DFT results

SrLuCo₄Ge₄ in Cmmm; HSE06 hybrid DFT; N(E) within ~0.4 eV of EF 0.259 states/eV per atom; arithmetic mean of the Voigt and Reuss shear moduli 83.41 GPa; Hill Young's modulus EH 203.5 GPa; highest Γ-point phonon frequency of the simulation cell 310.6 cm^-1; alloy formation enthalpy from the I4/mmm parent compounds LuCo₂Ge₂ and SrCo₂Ge₂ 27.17 meV/atom; Poisson's ratio (Voigt–Reuss–Hill average) 0.220
bismuthinite (Bi2S3) in Pnma; vdW-DF2; ΔHf -0.5 eV atom⁻¹; vs experiment: formation enthalpy = -143.1 kJ/mol (orthorhombic, 298 K)
Sr₂Ir₂AlSi in P4mm, ε_biax = -4.5% in the (001) plane; TM; V/N 23 Å³ per atom
BaSrCu2S2F2 in P4mm; BEEF-vdW; conduction-band effective mass 0.36 mₑ
Pb₇HgTe₈ in Pmmm; HSE06 hybrid DFT; calculated band-gap energy 0.4 eV
W2MoS3Se3 in Cm; r2SCAN+D3(BJ); calculated band-gap energy 1.1 eV
NiV in Pm-3m; RPA@PBEsol (remark: doubtful: it includes the strain energy of another functional's geometry); ΔHf 0.0 eV atom⁻¹
ordered In₀.₅Ga₀.₅Se in R-3m; vdW-DF-C09; ΔHf -0.5 eV atom⁻¹
Ta4W3Al in Pmmm; r2SCAN+SOC; N(E) within ~0.2 eV of EF 0.524 states/eV per atom
MgCdZnO₃ in P3m1, +1.5% axial strain in the [1-100] direction; MACE-MPA-0 (machine-learned potential); elastic strain energy 0.896 meV/atom; uniaxial stress (tension positive) 1.418 GPa
AuSnAs in R3m; PET-OMat-S (machine-learned potential); V/N 31 Å³ per atom
YIrSi₃ in I4mm; DFT (PBEsol) (remark: without LO-TO splitting); ω_max(Γ) 427 cm^-1
WMo₂STe₄Se in Cm; rVV10; V/N 25 Å³ per atom
ZrTa₂W₃ in P2/m; r2SCAN meta-GGA; intrinsic resistivity at 300 K 18 μΩ·cm
Ca₂CdO₃ in P-3m1; r2SCAN meta-GGA; mass per unit volume 4.941 g/cm^3; nearest-neighbor distance averaged over all atoms 2.372 Å; lattice constant a 3.385 Å; cell parameter along the c axis 8.148 Å; average distance from the Cd site to its 6 nearest neighbors 2.379 Å
HfWAu₈ in Cmmm; PET-MAD-S 1.6 (machine-learned potential); arithmetic mean of the Voigt and Reuss shear moduli 32.71 GPa; Hill Young's modulus EH 90.77 GPa; Poisson's ratio (Voigt–Reuss–Hill average) 0.388; longitudinal sound velocity vl (polycrystalline) 3.132 km s⁻¹; vt (polycrystal) 1.342 km s⁻¹; ΘD (elastic) 173.2 K